Calculated properties

When olivine-type Ca2SiS4 is calculated with DFT-r2SCAN, the electron polaron mass is 2.0 m_e. We ran r2SCAN+rVV10 and r2SCAN on InAl3Te4 in P63mc and found that its electron polaron mass is 0.42 m_e. When HfP2Se6 in R3 is calculated with r2SCAN+rVV10 and r2SCAN, the electron polaron mass is 1.6 m_e. We ran DFT-r2SCAN on monoclinic Bi4Ti3O12 and found that its electron polaron mass is 4.8 m_e. We ran DFT-r2SCAN on BaLa2Sc2O7 in P42/mnm and found that its electron polaron mass is 1.9 m_e. When LiInMo3O8 in P3m1 is calculated with r2SCAN+U, the electron polaron mass is 8.3 m_e and the hole polaron mass is 9.1 m_e. We ran DFT-r2SCAN on corundum-type Mg4Ta2O9 in P-3c1 and found that its electron polaron mass is 2.9 m_e. When Sr2LuNbO6 double perovskite is calculated with DFT-r2SCAN, the electron polaron mass is 1.9 m_e. When TiFeIrAl in F-43m is calculated with DFT-r2SCAN, the electron polaron mass is 0.78 m_e. We ran DFT-r2SCAN on Li3Sr2NbN4 in Pnnm and found that its electron polaron mass is 1.4 m_e. We ran DFT-r2SCAN on HfPN3 in C2/c and found that its electron polaron mass is 1.3 m_e. We ran DFT-r2SCAN on orthorhombic Sc2W3O12 and found that its electron polaron mass is 4.8 m_e. When double perovskite Ba2InNbO6 is calculated with DFT-r2SCAN, the electron polaron mass is 9.0 m_e. We ran DFT-r2SCAN on B-V2O5 in C2/c and found that its electron polaron mass is 2.6 m_e and its hole polaron mass is 3.7 m_e. When Sc2Zr2O7 in C2/m is calculated with DFT-r2SCAN, the electron polaron mass is 2.3 m_e. We ran DFT-r2SCAN on Zn2VIO7 in Pc and found that its electron polaron mass is 6.4 m_e. We ran DFT-r2SCAN on Li2NbO3 in C2/m and found that its electron polaron mass is 4.5 m_e. We ran DFT-r2SCAN on Bi6MoO12 in R-3 and found that its electron polaron mass is 1.9 m_e. We ran r2SCAN+rVV10 and r2SCAN on In(TeO3)F in P21/c and found that its electron polaron mass is 2.8 m_e. When MgWO4 in P2/c is calculated with DFT-r2SCAN, the electron polaron mass is 4.8 m_e and the hole polaron mass is 5.9 m_e. We ran DFT-r2SCAN on AgBS2 in P21 and found that its electron polaron mass is 2.5 m_e and its hole polaron mass is 2.6 m_e. When BaLa2BeO5 in P21/c is calculated with DFT-r2SCAN, the electron polaron mass is 11 m_e and the hole polaron mass is 7.3 m_e. When ScPSe2S2 in P-1 is calculated with r2SCAN+rVV10 and r2SCAN, the electron polaron mass is 1.2 m_e. We ran DFT-r2SCAN on GeS in P212121 and found that its electron polaron mass is 0.43 m_e. When Mg2InTaN4 in I-42m is calculated with DFT-r2SCAN, the electron polaron mass is 0.92 m_e. We ran DFT-r2SCAN on YAlO3 in R-3c and found that its electron polaron mass is 3.2 m_e. When LaMg3Sb3 in R-3 is calculated with r2SCAN+rVV10 and r2SCAN, the electron polaron mass is 0.60 m_e. We ran DFT-r2SCAN on Ca2PbSi3O9 in P-1 and found that its electron polaron mass is 4.6 m_e. We ran r2SCAN+rVV10 and r2SCAN on TlTbSe2 in R-3m and found that its electron polaron mass is 1.6 m_e. We ran DFT-r2SCAN on ErPS in Pnma and found that its electron polaron mass is 0.31 m_e. When CuGa2AsS2 in I-4m2 is calculated with DFT-r2SCAN, the electron polaron mass is 0.12 m_e and the hole polaron mass is 0.65 m_e. We ran DFT-r2SCAN on SnNb2O6 in C2/c and found that its electron polaron mass is 5.2 m_e.